{"compound": "Ta4Pd3Te16", "space_group": "C2/m", "system": "r2SCAN structure, axes b < c < a", "method": "r2SCAN+SOC", "remark": "without dispersion, so weakly bound layers or chains may lie too far apart", "ρλ product (constant mean free path, from the direction-averaged conductivity) [×10⁻¹⁶ Ω m²]": 55.4}